Simulation summary

r2SCAN+U predicts that monoclinic KCr3O6 (potassium chromium oxide) in P2/m, No. 10 has a formation energy from the elements of -2.11 eV atom⁻¹.
r²SCAN gives monoclinic MoNbLaKO6 in C2/m, No. 12 a ρ_calc of 5.90 g/cm³, a ΔE vs. competing phases of 30 meV/atom and a crystal binding energy relative to isolated atoms of 6.21 eV atom⁻¹.